DFT results

Within r2SCAN with HSE06's shift, amorphous Hf35Zr29Al20Nb16 oxide (remark: a learned potential made the glass) is found to have a calculated Tauc gap of 4.44 eV and a refractive index at 633 nm of 2.086.

amorphous 57In₂O₃–33Ga₂O₃–10Al₂O₃ (mol%) was studied in r2SCAN (remark: a learned potential made the glass), where its static dielectric constant equals 13.4.

amorphous 73.4HfO₂–15.8La₂O₃–10.8Nb₂O₅ (mol%) was studied in r2SCAN with HSE06's shift (remark: a learned potential made the glass), where its calculated Tauc gap equals 4.55 eV and its refractive index at 633 nm equals 2.094.

Within r2SCAN, a-Si₅₉N₂₅H₁₆ (ρ = 2.550 g/cm³) (remark: a learned potential made the glass) is found to have a static dielectric constant of 13.7.

amorphous 36.1In₂O₃–54.4ZnO–9.5GeO₂ (mol%) was studied in r2SCAN (remark: a learned potential made the glass), where its static dielectric constant equals 15.3.

Within r2SCAN, amorphous Hf76Al24 oxide (remark: a learned potential made the glass) is found to have a static dielectric constant of 15.8.

Within r2SCAN, a-Sb₄₆Ge₁₃Se₄₁ (remark: a learned potential made the glass) is found to have a static dielectric constant of 30.3.

amorphous 58.8TiO₂–17.6Al₂O₃–23.5HfO₂ (mol%) was studied in r2SCAN (remark: a learned potential made the glass), where its static dielectric constant equals 19.7.

Within r2SCAN+rVV10, a-Si₃₃Ge₃₂Te₃₅ (remark: a learned potential made the glass) is found to have a density of 4.617 g/cm³, a Young's modulus of 46.4 GPa, a mean coordination of 3.29, a mean bond length of 2.510 Å and a formation energy of 0.101 eV/atom.

Within r2SCAN, amorphous Sb43Se57 (remark: a learned potential made the glass) is found to have a static dielectric constant of 29.3.

Within r2SCAN with HSE06's shift, a-Ge₃₄Te₅₃Se₁₃ (remark: a learned potential made the glass) is found to have a refractive index at 1550 nm of 4.226.

Within r2SCAN, a-Si₀.₇₂B₀.₂₈O₁.₀₀₉N₀.₅₆₇ (remark: a learned potential made the glass) is found to have a static dielectric constant of 4.96.

a-Sb₂₁Ge₁₂S₅₄Se₁₃ was studied in r2SCAN (remark: a learned potential made the glass), where its static dielectric constant equals 15.1.

amorphous 42.9Ta₂O₅–57.1PbO (mol%) was studied in r2SCAN+rVV10 (remark: a learned potential made the glass), where its density equals 7.994 g/cm³, its Young's modulus equals 49.3 GPa, its mean coordination of the cations equals 5.61, its mean bond length equals 2.193 Å and its formation energy equals -2.58 eV/atom.

amorphous Ti23Ta22Te55 oxide was studied in r2SCAN (remark: a learned potential made the glass), where its static dielectric constant equals 23.2.

Within r2SCAN, amorphous Ge31Se48S21 (remark: a learned potential made the glass) is found to have a static dielectric constant of 8.00.

Within r2SCAN, amorphous 75ZrO₂–25Al₂O₃ (mol%) (remark: a learned potential made the glass) is found to have a static dielectric constant of 18.9.

a-Ge₄₅As₈Se₂₈S₁₉ was studied in r2SCAN with HSE06's shift (remark: a learned potential made the glass), where its refractive index at 1550 nm equals 3.268.

Within r2SCAN+rVV10, amorphous Ta59Ba32Nb9 oxide (remark: a learned potential made the glass) is found to have a density of 6.607 g/cm³, a Young's modulus of 62.3 GPa, a mean coordination of the cations of 6.28, a mean bond length of 2.289 Å and a formation energy of -3.16 eV/atom.

amorphous 50In₂O₃–19.5Ga₂O₃–30.5ZnO (mol%) was studied in r2SCAN+rVV10 (remark: a learned potential made the glass), where its density equals 6.431 g/cm³, its Young's modulus equals 110 GPa, its mean coordination of the cations equals 5.22, its mean bond length equals 2.088 Å and its formation energy equals -1.80 eV/atom.

Within r2SCAN, amorphous As26S74 (remark: a learned potential made the glass) is found to have a static dielectric constant of 7.16.

Within r2SCAN with HSE06's shift, amorphous 47.1TiO₂–35.3HfO₂–17.6Ta₂O₅ (mol%) (remark: a learned potential made the glass) is found to have a calculated Tauc gap of 4.28 eV and a refractive index at 633 nm of 2.171.

amorphous Hf95Ti5 oxide was studied in r2SCAN+rVV10 (remark: a learned potential made the glass), where its density equals 9.252 g/cm³, its Young's modulus equals 145 GPa, its mean coordination of the cations equals 6.36, its mean bond length equals 2.102 Å and its formation energy equals -3.70 eV/atom.

amorphous 49.4SrO–23.5Ta₂O₅–27.2HfO₂ (mol%) was studied in r2SCAN with HSE06's shift (remark: a learned potential made the glass), where its calculated Tauc gap equals 5.29 eV and its refractive index at 633 nm equals 1.923.

amorphous Al70Mg25Si5 oxide was studied in r2SCAN+rVV10 (remark: a learned potential made the glass), where its density equals 3.026 g/cm³, its Young's modulus equals 138 GPa, its mean coordination of the cations equals 4.57, its mean bond length equals 1.854 Å and its formation energy equals -3.15 eV/atom.

amorphous Ta71Ti21Ge8 oxide was studied in r2SCAN with HSE06's shift (remark: a learned potential made the glass), where its calculated Tauc gap equals 4.46 eV and its refractive index at 633 nm equals 2.121.

amorphous 48.4SnO₂–13.7Ga₂O₃–27.3ZnO–10.6Al₂O₃ (mol%) was studied in r2SCAN+rVV10 (remark: a learned potential made the glass), where its density equals 5.644 g/cm³, its Young's modulus equals 124 GPa, its mean coordination of the cations equals 5.12, its mean bond length equals 1.983 Å and its formation energy equals -2.02 eV/atom.

amorphous Zr67Hf33 oxide was studied in r2SCAN with HSE06's shift (remark: a learned potential made the glass), where its calculated Tauc gap equals 5.19 eV and its refractive index at 633 nm equals 2.173.

Within r2SCAN+rVV10, amorphous Bi41La30W19Te10 oxide (remark: a learned potential made the glass) is found to have a density of 6.938 g/cm³, a Young's modulus of 44.4 GPa, a mean coordination of the cations of 5.56, a mean bond length of 2.263 Å and a formation energy of -2.25 eV/atom.

amorphous 58.1TiO₂–25.6SiO₂–8.7Nb₂O₅–7.6Ta₂O₅ (mol%) was studied in r2SCAN+rVV10 (remark: a learned potential made the glass), where its density equals 4.031 g/cm³, its Young's modulus equals 79.6 GPa, its mean coordination of the cations equals 5.01, its mean bond length equals 1.861 Å and its formation energy equals -3.09 eV/atom.

Within r2SCAN, amorphous 72.4La₂O₃–27.6ZrO₂ (mol%) (remark: a learned potential made the glass) is found to have a static dielectric constant of 27.5.

Within r2SCAN+rVV10, amorphous Zn60Ga22Hf18 oxide (remark: a learned potential made the glass) is found to have a density of 6.437 g/cm³, a Young's modulus of 108 GPa, a mean coordination of the cations of 4.70, a mean bond length of 1.996 Å and a formation energy of -2.16 eV/atom.